First-principles data

[r2SCAN] magnesium gallium oxide MgGa4O7 [C2/c, no. 15] (remark: without LO-TO splitting): top optical phonon = 798 cm-1
[PET-MAD-S 1.6 (machine-learned potential)] ordered MoSi0.5Ge1.5 [Amm2, no. 38] (remark: without LO-TO splitting): top optical phonon = 319 cm-1
[r2SCAN] Cd4ZnSe2Te3 [R3m, no. 160] (remark: without LO-TO splitting): top optical phonon = 215 cm-1
[PBEsol] intermetallic Rh5Cu [P4/mmm, no. 123], P = 8 GPa (remark: without LO-TO splitting): top optical phonon = 275 cm-1
[LDA] Al4NSb3 [I-42m, no. 121] (remark: without LO-TO splitting): top optical phonon = 578 cm-1
[PET-MAD-S 1.6 (machine-learned potential)] Pd3PtPb4 [Pm], on the lattice of Pd3PtSn4 (remark: without LO-TO splitting): top optical phonon = 174 cm-1
[SevenNet-0 (machine-learned potential)] Ba3Ga2O6 [I4/mmm], on the lattice of Sr3Ga2O6 (remark: without LO-TO splitting): top optical phonon = 643 cm-1
[PBEsol] Cd3Se2Te [Imm2, no. 44] (remark: without LO-TO splitting): top optical phonon = 187 cm-1
[HSE06] intermetallic PtAg2CuAl4 [P3m1, no. 156] (remark: without LO-TO splitting): top optical phonon = 345 cm-1
[LDA] intermetallic Mg2NiAu [Fm-3m, no. 225] (remark: without LO-TO splitting): top optical phonon = 304 cm-1
[PET-OMat-S (machine-learned potential)] kesterite Ag2ZnSnTe4, (001)-plane biaxial strain: +1.5% (remark: without LO-TO splitting): top optical phonon = 165 cm-1
[MACE-MPA-0 (machine-learned potential)] ordered Sn0.8Ge0.2Se [R-3m, no. 166] (remark: without LO-TO splitting): top optical phonon = 158 cm-1
[r2SCAN] La2Tl2SSe3 [P3m1, no. 156] (remark: without LO-TO splitting): top optical phonon = 230 cm-1
[HSE06] potassium magnesium antimonide KMg4Sb3 [R-3m, no. 166], (0001)-plane biaxial strain: +3% (remark: without LO-TO splitting): top optical phonon = 306 cm-1
[PBEsol] LaLuCu2O2Se2 [P4mm, no. 99], -0.8% [100] uniaxial strain (remark: without LO-TO splitting): top optical phonon = 495 cm-1
[SevenNet-l3i5+D3(BJ) (machine-learned potential)] Rb3Na2I5 [Immm] (remark: without LO-TO splitting): top optical phonon = 167 cm-1
[PET-OMat-S (machine-learned potential)] intermetallic LaYCu2 [Fm-3m, no. 225] (remark: without LO-TO splitting): top optical phonon = 126 cm-1
[PET-OMat-S (machine-learned potential)] Lu3C [Immm], on the lattice of Y3C (remark: without LO-TO splitting): top optical phonon = 365 cm-1
[PBEsol] TiNbMoIr [F-43m] (remark: without LO-TO splitting): top optical phonon = 250 cm-1
[PET-OMAD-S (machine-learned potential)] lead zinc sulfide Pb3Zn2S5 [C2/m, no. 12] (remark: without LO-TO splitting): top optical phonon = 344 cm-1
[PBEsol] FrCoF6 [R-3] (remark: without LO-TO splitting): top optical phonon = 655 cm-1
[MACE-MPA-0 (machine-learned potential)] intermetallic VZnGa2 [P4/mmm, no. 123] (remark: without LO-TO splitting): top optical phonon = 211 cm-1
[PBEsol] CaAl2C2 [P-3m1], at 4 GPa (remark: without LO-TO splitting): top optical phonon = 618 cm-1
[HSE06] intermetallic CoSn2 [Fm-3m, no. 225], (001)-plane biaxial strain: +1% (remark: without LO-TO splitting): top optical phonon = 189 cm-1